{"formula": "NiLaGe2Si", "sg": "No. 107", "xc": "LDA", "density [g/cm³]": 7.13, "states at Fermi level [per eV per atom]": 0.23}
{"formula": "Bi2Ca4Se", "sg": "No. 122", "xc": "r2SCAN+rVV10", "density [g/cm³]": 5.26, "energy above competing phases [meV/atom]": 38, "cohesive energy [eV/atom]": 3.76}
{"formula": "PtIr2Os2", "sg": "No. 166", "xc": "PBEsol", "density [g/cm³]": 22.46, "states at Fermi level [per eV per atom]": 0.75}
{"formula": "LiTlF4", "sg": "I41/a", "xc": "r2SCAN+rVV10", "density [g/cm³]": 6.86, "energy above competing phases [meV/atom]": -27, "cohesive energy [eV/atom]": 3.72}
{"formula": "Mo5SiB2 T2 phase", "xc": "r²SCAN", "density [g/cm³]": 8.74, "energy above competing phases [meV/atom]": 2, "cohesive energy [eV/atom]": 6.06, "states at Fermi level [per eV per atom]": 0.57, "measured": "density = 8.81 g/cm³ (T2)"}
{"formula": "MoW4C5", "sg": "No. 5", "xc": "r²SCAN", "density [g/cm³]": 14.23, "energy above competing phases [meV/atom]": 0, "cohesive energy [eV/atom]": 7.73, "states at Fermi level [per eV per atom]": 0.15}
{"formula": "CdPb2F6", "sg": "No. 71", "xc": "r²SCAN", "density [g/cm³]": 7.49, "energy above competing phases [meV/atom]": 13, "cohesive energy [eV/atom]": 3.85}
{"formula": "BaSi", "sg": "No. 63", "xc": "PBE", "density [g/cm³]": 4.35, "cohesive energy [eV/atom]": 3.67, "states at Fermi level [per eV per atom]": 0.32, "measured": "density = 4.433 g/cm³ (X-ray)"}
{"formula": "AlZnSbI", "sg": "No. 164", "xc": "r2SCAN+D4", "density [g/cm³]": 4.48, "energy above competing phases [meV/atom]": 115}
{"formula": "Be4Cu3RhNi2", "sg": "No. 123", "xc": "r²SCAN", "density [g/cm³]": 7.53, "energy above competing phases [meV/atom]": 43, "cohesive energy [eV/atom]": 4.49, "states at Fermi level [per eV per atom]": 0.33}
{"formula": "Ba2TeF2", "sg": "No. 164", "xc": "r2SCAN+rVV10", "density [g/cm³]": 5.13, "cohesive energy [eV/atom]": 5.02}
{"formula": "NbPrBa2O6", "sg": "No. 148", "xc": "r²SCAN", "density [g/cm³]": 6.25, "energy above competing phases [meV/atom]": -21, "measured": "NbPrBa2O6 (Fm-3m): density = 6.462 g/cm³"}
{"formula": "Pd2Sm4CaSb", "sg": "No. 140", "xc": "r²SCAN", "density [g/cm³]": 7.55, "energy above competing phases [meV/atom]": 18, "states at Fermi level [per eV per atom]": 0.72}
{"formula": "Tb3Ni4Cd2", "sg": "Amm2", "xc": "r²SCAN", "density [g/cm³]": 9.32, "energy above competing phases [meV/atom]": 75, "states at Fermi level [per eV per atom]": 0.67}
{"formula": "MgMoO3", "sg": "P-1", "xc": "r²SCAN", "density [g/cm³]": 5.28, "energy above competing phases [meV/atom]": 46, "cohesive energy [eV/atom]": 5.58}
{"formula": "NaCs", "sg": "No. 227", "xc": "r2SCAN+rVV10", "density [g/cm³]": 2.01, "cohesive energy [eV/atom]": 0.94, "states at Fermi level [per eV per atom]": 0.836}
{"formula": "θ-TaN", "sg": "P-6m2", "xc": "r²SCAN", "density [g/cm³]": 15.03, "energy above competing phases [meV/atom]": 22, "cohesive energy [eV/atom]": 7.71, "states at Fermi level [per eV per atom]": 0.03, "measured": "TaN (hexagonal, P-62m): density = 14.1 g/cm³ (directly measured, not X-ray density), cohesive energy = 7.8 eV per atom (atomization enthalpy at 298 K, thermochemical cycle)"}
{"formula": "Ni5GaSb3", "sg": "P-6m2", "xc": "r²SCAN", "density [g/cm³]": 8.77, "cohesive energy [eV/atom]": 4.04, "states at Fermi level [per eV per atom]": 0.53}
{"formula": "CoPS", "sg": "P213", "xc": "r²SCAN", "density [g/cm³]": 5.13, "energy above competing phases [meV/atom]": 16, "cohesive energy [eV/atom]": 4.28, "measured": "CoPS (pyrite-type derivative, tetragonal): density = 5.08 g/cm³ (298 K, X-ray density)"}
{"formula": "HfThN2", "sg": "No. 166", "xc": "r²SCAN", "density [g/cm³]": 12.95, "energy above competing phases [meV/atom]": 22, "cohesive energy [eV/atom]": 7.27, "states at Fermi level [per eV per atom]": 0.26}
{"formula": "Ac3SbS3", "sg": "No. 161", "xc": "r2SCAN+rVV10", "density [g/cm³]": 7.43, "energy above competing phases [meV/atom]": 45, "cohesive energy [eV/atom]": 5.57}
{"formula": "RbBe2F5", "sg": "P321", "xc": "r²SCAN", "density [g/cm³]": 2.87, "energy above competing phases [meV/atom]": -7, "cohesive energy [eV/atom]": 5.02}
{"formula": "Ga8Rh7", "sg": "No. 166", "xc": "r²SCAN", "density [g/cm³]": 9.99, "energy above competing phases [meV/atom]": 2, "cohesive energy [eV/atom]": 4.74, "states at Fermi level [per eV per atom]": 0.19}
{"formula": "delafossite AlCuO2", "sg": "No. 166", "xc": "r2SCAN+rVV10", "density [g/cm³]": 5.18, "energy above competing phases [meV/atom]": -25, "cohesive energy [eV/atom]": 5.72, "measured": "density = 5.06 g/cm³ (delafossite)"}
{"formula": "Pt2Cs", "sg": "No. 227", "xc": "PBE", "density [g/cm³]": 12.91, "energy above competing phases [meV/atom]": 141, "cohesive energy [eV/atom]": 3.81, "states at Fermi level [per eV per atom]": 0.46}
{"formula": "BaPd2Ag", "sg": "R-3m", "xc": "r²SCAN", "density [g/cm³]": 8.92, "energy above competing phases [meV/atom]": 3, "cohesive energy [eV/atom]": 3.76, "states at Fermi level [per eV per atom]": 0.30}
{"formula": "U2HgO7", "sg": "No. 166", "xc": "r2SCAN+rVV10", "density [g/cm³]": 10.21, "energy above competing phases [meV/atom]": 24, "cohesive energy [eV/atom]": 5.93}
{"formula": "tetradymite-type Hf2PTe2", "xc": "r²SCAN", "density [g/cm³]": 8.32, "energy above competing phases [meV/atom]": -1, "cohesive energy [eV/atom]": 5.30, "states at Fermi level [per eV per atom]": 0.29}
{"formula": "NiNdGe", "sg": "No. 129", "xc": "r²SCAN", "density [g/cm³]": 7.67, "energy above competing phases [meV/atom]": 42, "states at Fermi level [per eV per atom]": 0.85}
{"formula": "Ba2ThZrO6", "sg": "Fm-3m", "xc": "r²SCAN", "density [g/cm³]": 6.83, "energy above competing phases [meV/atom]": 62, "cohesive energy [eV/atom]": 6.82}
{"formula": "La2Si", "sg": "I4/mcm", "xc": "PBE", "density [g/cm³]": 5.65, "energy above competing phases [meV/atom]": 103, "cohesive energy [eV/atom]": 4.77, "states at Fermi level [per eV per atom]": 1.34}
{"formula": "PdSrCl4", "sg": "No. 140", "xc": "r²SCAN", "density [g/cm³]": 3.64, "energy above competing phases [meV/atom]": 29, "cohesive energy [eV/atom]": 3.58}